Simulation summary

With PBEsol, we obtain for Cu substituting for Co at the Σ9 (221)[1-10] symmetric tilt grain boundary in fluorite CoSi2 (0.79 solute atoms per nm²) (remark: not checked against measurements) a lowest segregation energy relative to the same kind of site in bulk CoSi2 (negative if bound) of -0.07 eV.